Simulation summary

Within HSE06 hybrid DFT, cubic Ba4Pt in No. 221 is found to have an electronic density of states near the Fermi level (within about 0.2 eV) of 0.754 states/eV per atom.
Within DFT (PBEsol), Al7P6Sb in Cm (+1.5% uniaxial strain along [010], other dimensions held) is found to have an electron band mass of 0.33 m₀.
Within MACE-MPA-0 (machine-learned potential), tetragonal Ta4VFe3 in No. 139 (remark: without LO-TO splitting) is found to have a highest-frequency Γ mode without LO–TO splitting of 240 cm-1.
Within HSE06 hybrid DFT, CoSCl in C2/m (remark: doubtful: it includes the strain energy of another functional's geometry) is found to have a formation energy per atom of -0.68 eV/atom.
Within DFT (PBEsol), CuAl2S3I in Cm (+4.5% uniaxial strain along [100]) is found to have an E_strain of 9.946 meV atom⁻¹ and a uniaxial stress σ (positive in tension) of 3.212 GPa.
Within PBE0-1/3, monoclinic CdAl4SbAs3Se in No. 6 (+2.25% biaxial strain in the (100) plane, other dimensions held) is found to have a calculated Eg of 2.60 eV.
tetragonal Tl2PbF2I4 in No. 139 was studied in r²SCANh, where its calculated Eg equals 1.17 eV.
Within PBEsol+DMFT, tetragonal NbCo3Ge2 in No. 123 is found to have a calculated Eg of 0.00 eV.
Within HSE06 hybrid DFT, trigonal Lu3Cu3SeS5 in No. 157 (+1.5% shear strain between [1-100] and [11-20]) is found to have a calculated Eg of 2.47 eV.
Within DFT (PBEsol), cubic CeSn in No. 221 is found to have an atomic volume of 27.3 A^3/atom.
orthorhombic CrRuP in No. 62 (+2.4% biaxial strain in the (001) plane) was studied in DFT (PBEsol), where its largest local spin magnetic moment μ_spin equals 2.506 Bohr magnetons, its E_strain equals 15.77 meV atom⁻¹ and its mean in-plane stress (negative in compression) equals 8.133 GPa.
Within GW (G₀W₀@r²SCAN), Sr3MoO6 in C2/m (at 10 GPa) is found to have a calculated Eg of 3.99 eV.
tetragonal SrCa2NP in No. 123 was studied in HSE06 hybrid DFT, where its calculated direct gap Eg,dir equals 1.172 eV.
tetragonal FeRh2In in No. 123 (spins up-up-down) was studied in r2SCAN meta-GGA, where its electronic density of states near the Fermi level (within about 0.4 eV) equals 0.567 states/eV per atom, its near-EF spin polarization equals -25.57 %, its largest local spin magnetic moment μ_spin equals 3.476 Bohr magnetons and its energy relative to the FM-initialized state equals 4.216 meV per Fe atom.
Within PET-OMAD-S (machine-learned potential), rhombohedral SrBi2SnO6 in No. 146 (-1.6% biaxial strain in the (10-10) plane) is found to have an atomic volume of 15.3 A^3/atom.
C8H10ClN3O in P-1 was studied in DD-RSH-CAM, where its calculated direct gap Eg,dir equals 5.367 eV.
Within LDA+U+SOC, monoclinic KVSe2O8 in No. 12 (on the lattice of KVS2O8) is found to have a largest local spin magnetic moment μ_spin of 1.825 Bohr magnetons and a largest orbital moment magnitude on any atom of 0.051 Bohr magnetons.
Within GFN1-xTB (tight binding), rhombohedral Cu6Ge in No. 166 (at 4 GPa) is found to have an atomic volume of 13.8 A^3/atom.
Within DFT (PBEsol), rhombohedral CaCdC2O6 in No. 148 (on the lattice of CaMgC2O6) is found to have a directionally averaged hole effective mass (harmonic mean) of 1.665 m₀.
Within PBEsol+DMFT, hexagonal IrCo5 in No. 189 (+1.2% shear strain between [1-100] and [0001]) is found to have a largest long-lived d-shell local moment in the paramagnetic state of 0.643 Bohr magnetons, a largest equal-time local magnetic moment of any d shell of 1.598 Bohr magnetons and a m*/m_band of 1.855.
tetragonal Mg2HfIn in No. 123 was studied in MACE-MPA-0 (machine-learned potential), where its formation energy per atom equals -0.08 eV/atom.
Within TASK, Mn2Ru5RhGa4 in Cm (remark: not the ground state) is found to have an electronic density of states near the Fermi level (within about 0.4 eV) of 0.556 states/eV per atom, a near-EF spin polarization of 38.87 % and a largest local spin magnetic moment μ_spin of 3.703 Bohr magnetons.
CoNi5 in C2/m was studied in PBEsol+DMFT, where its largest long-lived d-shell local moment in the paramagnetic state equals 1.286 Bohr magnetons, its largest equal-time local magnetic moment of any d shell equals 1.754 Bohr magnetons and its m*/m_band equals 2.523.
Within r2SCAN meta-GGA, tetragonal FeCo2Rh in No. 139 (remark: doubtful: it includes the strain energy of another functional's geometry) is found to have a ΔE (vs. I-4m2 phase) of 1.18 meV atom⁻¹.
orthorhombic Ta2NbReSe8 in No. 25 was studied in r²SCAN-L (remark: doubtful: it includes the strain energy of another functional's geometry), where its formation energy per atom equals -0.80 eV/atom.
Within vdW-DF-cx, cubic MoC in No. 225 is found to have an atomic volume of 10.3 A^3/atom.
rhombohedral Fe2PtMn3Ni2 in No. 160 was studied in DFT (PBEsol) (remark: doubtful), where its crystal density equals 10.89 g/cc, its ⟨dNN⟩ equals 2.434 Å, its lattice constant a equals 2.525 Å, its lattice constant c equals 48.78 Å and its average Pt-site bond length (12 nearest neighbors) equals 2.595 Å.
Within HISS, cubic PbNbS3 in No. 221 is found to have a calculated Eg of 0.00 eV. In experiments on PbNbS3 (tetragonal), the band gap is 0 eV (a metal, no gap).
monoclinic Ni3AlAg2Cu9 in No. 8 was studied in HSE06 hybrid DFT (remark: doubtful: it includes the strain energy of another functional's geometry), where its formation energy per atom equals 0.04 eV/atom.
Within EV93, trigonal Sc2O2Se in No. 164 (on the lattice of Tm2O2Se) is found to have a calculated direct gap Eg,dir of 1.968 eV.
monoclinic Lu2ScNbO7 in No. 8 was studied in DFT (PBEsol), where its atomic volume equals 15.1 A^3/atom.
cubic IrSbTe in No. 198 was studied in r2SCAN meta-GGA, where its directionally averaged hole effective mass (harmonic mean) equals 0.286 m₀.